HISS run on substitutional P on the C sublattice with added H, close to the interface of SiO₂ on 4H-SiC(112̄0), interface 1, 2.1 Å inside the 4H-SiC (remark: one site in one model; not checked against measurements) finished: passivation reaction energy referenced to H₂ molecules, with the Fermi level at midgap of 4H-SiC (negative = exothermic) = -0.27 eV